First-principles data

Calculations on AgBi(CO3)2 in C2/c with r2SCAN yield a largest ω<sub>LO</sub> among the polar modes of 1626 1/cm. With HSE06+SOC, we obtain for holes in Cd2ZnS3 in Imm2 a maximum S²σ/τ at 300 K of 15 ×10¹⁰ W/(m K² s), a maximum S²σ/τ at 600 K of 44 ×10¹⁰ W/(m K² s) and a maximum S²σ/τ at 900 K of 76 ×10¹⁰ W/(m K² s).